{"formula": "Cd0.25Ge0.75Se", "sg": "Pnma", "case": "random solid solution", "xc": "r²SCAN+rVV10", "remark": "The cell didn't keep the structure that is given, since its atoms moved up to 2.6 Å from their sites and it was strained by 11%, so its values are those of a distorted form", "volume [Å³/atom]": 24.6}